{"compound": "AbC BaC-stacked antiparallel heterobilayer of MgCl2 on HfS2", "system": "sites lettered from the bottom, anions in capitals, strained to a common lattice", "method": "HSE06-D3(BJ) on r2SCAN+rVV10 geometries", "remark": "not checked against measurements", "ΔV (top vacuum − bottom vacuum) [mV]": 53.8}
{"compound": "a bilayer of ZrSSe (Se-Zr-S from the bottom) on PtSe2 in AbC CaB stacking", "system": "sites lettered from the bottom, anions in capitals, strained to a common lattice", "method": "optB86b-vdW", "remark": "not checked against measurements", "ΔV (top vacuum − bottom vacuum) [mV]": -105.2}
{"compound": "an antiparallel bilayer of GaSe-type AlSe on ZrS2 in AbC BaaB stacking", "system": "sites lettered from the bottom, anions in capitals, strained to a common lattice", "method": "optB86b-vdW", "remark": "not checked against measurements", "ΔV (top vacuum − bottom vacuum) [mV]": 32.1, "wavenumber of the rigid-layer shear mode [1/cm]": 13.3, "layer-breathing phonon frequency with the layers treated as rigid [1/cm]": 33.8}
{"compound": "PtSSe on GaS with the Se plane at the interface (Se-Pt-S upward), AbbA CaB stacking", "system": "sites lettered from the bottom, anions in capitals, strained to a common lattice", "method": "HSE06-D3(BJ) on r2SCAN+rVV10 geometries", "remark": "not checked against measurements", "ΔV (top vacuum − bottom vacuum) [mV]": -815.3}
{"compound": "bilayer of MoSiGeN4 (N-Si-N-Mo-N-Ge-N from the bottom) in AbBcBbA BcCaCcB stacking", "system": "sites lettered from the bottom, anions in capitals", "method": "r2SCAN+rVV10", "remark": "not checked against measurements", "ΔV (top vacuum − bottom vacuum) [mV]": -953.5, "interlayer electron transfer (bottom to top) [×10¹² cm⁻²]": -1.95}
{"compound": "SnSe2-supported SnSSe layer (Se-Sn-S bottom to top) in AbC BcA registry", "system": "sites lettered from the bottom, anions in capitals, strained to a common lattice", "method": "optB86b-vdW", "remark": "not checked against measurements", "ΔV (top vacuum − bottom vacuum) [mV]": -334.1, "wavenumber of the rigid-layer shear mode [1/cm]": 12.9, "layer-breathing phonon frequency with the layers treated as rigid [1/cm]": 26.8}
{"compound": "bilayer of α-In2Se3-type Al2Se3 (fourfold side down) in AbBcA AbBcA stacking", "system": "sites lettered from the bottom, anions in capitals", "method": "optB86b-vdW", "remark": "not checked against measurements; rough, as the gap is nearly or fully closed", "ΔV (top vacuum − bottom vacuum) [mV]": -3317.1}
{"compound": "a parallel bilayer of CdCl2 on ZrSe2 midway between AbC AbC and AbC BcA stacking", "system": "sites lettered from the bottom, anions in capitals, strained to a common lattice", "method": "optB86b-vdW", "remark": "not checked against measurements", "ΔV (top vacuum − bottom vacuum) [mV]": 58.4}
{"compound": "a bilayer of GaSe-type Ga2SSe (Se-Ga-Ga-S from the bottom) on ZrS2 in AbC BccB stacking", "system": "sites lettered from the bottom, anions in capitals, strained to a common lattice", "method": "HSE06-D3(BJ) on r2SCAN+rVV10 geometries", "remark": "not checked against measurements", "ΔV (top vacuum − bottom vacuum) [mV]": -192.8}
{"compound": "SnSSe on GaSe with the Se plane at the interface (Se-Sn-S upward), AbbA BaC stacking", "system": "sites lettered from the bottom, anions in capitals, strained to a common lattice", "method": "optB86b-vdW", "remark": "not checked against measurements", "ΔV (top vacuum − bottom vacuum) [mV]": -424.7, "wavenumber of the rigid-layer shear mode [1/cm]": 14.4, "layer-breathing phonon frequency with the layers treated as rigid [1/cm]": 27.4}
{"compound": "a parallel bilayer of CdCl2 on HfSe2 midway between AbC AbC and AbC BcA stacking", "system": "sites lettered from the bottom, anions in capitals, strained to a common lattice", "method": "HSE06-D3(BJ) on r2SCAN+rVV10 geometries", "remark": "not checked against measurements", "ΔV (top vacuum − bottom vacuum) [mV]": 43.8}
{"compound": "bilayer of GaSe-type Ga2SSe (S-Ga-Ga-Se from the bottom) on GaS midway between AbbA BaaB and AbbA CbbC stacking", "system": "sites lettered from the bottom, anions in capitals, strained to a common lattice", "method": "HSE06-D3(BJ) on r2SCAN+rVV10 geometries", "remark": "not checked against measurements", "ΔV (top vacuum − bottom vacuum) [mV]": 212.1}
{"compound": "a bilayer of boron phosphide on MoSSe (Se-Mo-S from the bottom) in AbA Ac stacking", "system": "sites lettered from the bottom, anions in capitals, strained to a common lattice", "method": "rev-vdW-DF2", "remark": "not checked against measurements", "ΔV (top vacuum − bottom vacuum) [mV]": -563.5}
{"compound": "antiparallel, AbC CbA-stacked bilayer with MgBr2 over SnSe2", "system": "sites lettered from the bottom, anions in capitals, strained to a common lattice", "method": "rev-vdW-DF2", "remark": "not checked against measurements", "ΔV (top vacuum − bottom vacuum) [mV]": 67.8}
{"compound": "antiparallel bilayer of CdI2-type ZnBr2 on SnS2 midway between AbC AcB and AbC BaC stacking", "system": "sites lettered from the bottom, anions in capitals, strained to a common lattice", "method": "HSE06-D3(BJ) on r2SCAN+rVV10 geometries", "remark": "not checked against measurements", "ΔV (top vacuum − bottom vacuum) [mV]": 61.4}
{"compound": "2-QL In2S3 film (α-In2Se3 prototype) with AbBcA–BaCcB stacking and an octahedral–octahedral interface", "system": "at -2% biaxial strain, sites lettered from the bottom, anions in capitals", "method": "HSE06-D3(BJ) on r2SCAN+rVV10 geometries", "remark": "not checked against measurements; a layer's own planes slip at some shifts, so it may keep its form only by symmetry", "ΔV (top vacuum − bottom vacuum) [mV]": -3.4}